{"formula": "C10H9CuN3O6PV", "sg": "P-1, no. 2", "xc": "HSE06", "theoretical E_g (direct) [eV]": 2.85}
{"formula": "La2RuAuN", "sg": "P4/mmm", "xc": "HSE06", "theoretical band gap including spin-orbit coupling [eV]": 0.00}
{"formula": "Hf2TiS6", "sg": "C2/m, no. 12", "xc": "r²SCAN+rVV10", "volume per atom [Å³/atom]": 21.4}
{"formula": "TlCaVCl6", "sg": "P312, no. 149", "xc": "r²SCAN+U+rVV10", "net spin moment [μB per atom]": 0.22}
{"formula": "Sc2Co3Ir", "sg": "R-3m, no. 166", "xc": "r2SCAN", "Re(ε) at 633 nm": -2.2, "absorptive part ε_2 of the complex permittivity for 633 nm light": 25}
{"formula": "YCo2Ge2", "sg": "I4/mmm, no. 139", "xc": "r2SCAN", "ω_p [eV]": 3.47, "rms band velocity at the Fermi level [×10⁵ m/s]": 3.88, "ρ_0λ product [×10⁻¹⁶ Ω m²]": 16.7, "minimum plasma frequency [eV]": 3.12, "maximum plasma frequency [eV]": 4.08, "ρλ along the most favorable axis [×10⁻¹⁶ Ω m²]": 12.8}
{"formula": "VFe3Pt12", "sg": "P4/mmm, no. 123", "xc": "r2SCAN", "vanadium site moment [Bohr magnetons]": 1.45}
{"formula": "LaGaBr4", "sg": "C2/m", "xc": "r²SCAN+rVV10 shifted to the HSE06 gap", "refractive index n (λ → ∞)": 2.01, "electronic dielectric constant": 4.06, "index of refraction at 589 nm": 2.10, "long-wavelength Δn": 0.155, "589 nm birefringence": 0.191, "ν_d": 16}
{"formula": "PtSnS4", "sg": "C2/m, no. 12", "xc": "r²SCAN+rVV10", "C44 [GPa]": 59.2, "C55 [GPa]": 17.6, "C66 [GPa]": 13.7, "C15 [GPa]": -2.2, "C25 [GPa]": -3.5, "C35 [GPa]": -22.1}
{"formula": "Y2TiIr3", "sg": "P63/mmc, no. 194", "xc": "r2SCAN", "Re(ε) at 633 nm": 1.3, "absorptive part ε_2 of the complex permittivity for 633 nm light": 26}
{"formula": "C15H18ClNO", "sg": "P-1", "xc": "r²SCAN+rVV10", "per-atom electron population of the occupied N(2p) states": 3.2, "nitrogen 2p band centre (filled states only, valence band top at zero) [eV]": -4.29, "per-atom electron population of the occupied Cl(3p) states": 5.1, "chlorine 3p band centre (filled states only, valence band top at zero) [eV]": -3.33}
{"formula": "TiNiPtGa", "sg": "I-4m2", "xc": "r2SCAN", "bulk elastic modulus [GPa]": 192}
{"formula": "PdPt8Cu2", "sg": "C2/m, no. 12", "xc": "r2SCAN", "ε_2^inter(3 eV)": 11, "ε_2^inter(5 eV)": 4.7}
{"formula": "Ni2ZnSi", "sg": "Fm-3m, no. 225", "xc": "r2SCAN", "volume per atom [Å³/atom]": 11.1}
{"formula": "Ba2SrBi2", "sg": "Ibam, no. 72", "xc": "HSE06", "theoretical E_g (direct) [eV]": 1.12, "theoretical band gap including spin-orbit coupling [eV]": 0.34, "theoretical minimum direct band gap with spin-orbit coupling [eV]": 0.66}
{"formula": "Fe6CoSi", "sg": "P4/mmm, no. 123", "xc": "r2SCAN", "worst-axis resistivity scaling figure of merit ρ_0 × λ [×10⁻¹⁶ Ω m²]": 11.8, "degree of transport spin polarisation [%]": 83}